DFT results

* D022 NbAl3 (space group I4/mmm): r2SCAN+rVV10 DOS within ~0.4 eV of EF 0.160 states/eV per atom
* intermetallic Hf2VMo2 (space group R-3m), +3.6% uniaxial strain along [11-20], other dimensions held: PET-OMAD-S (machine-learned potential) strain energy 12.22 meV per atom, stress along the uniaxial loading direction (positive for tension) 6.383 GPa
* intermetallic PdNi2ZnCd2 (space group I4mm): WC DOS within ~0.4 eV of EF 0.417 states/eV per atom
* Pb2ZnSn3Se6 (lead zinc tin selenide) (space group C2/m), on the lattice of Pb2CdSn3Se6: r²SCAN lowest zone-center optical phonon frequency (negative if imaginary) -89.20 cm-1